Formula; Symmetry; Case; Theory; Length of the most stretched W–Si bond at 0% biaxial strain [Å]; Length of the most stretched W–Si bond at 0.8% biaxial strain [Å]; Length of the most stretched W–Si bond at 2% biaxial strain [Å]; Length of the most stretched W–Si bond at 4% biaxial strain [Å]; Length of the most stretched W–Si bond at 6% biaxial strain [Å]; Length of the most stretched W–Si bond at 8% biaxial strain [Å]
WSi2; I4/mmm; C11b structure, in biaxial tension in (100), equal strains in the plane, free along its normal; DFT-r2SCAN; 2.612; 2.635; 2.670; 2.730; 2.794; 2.860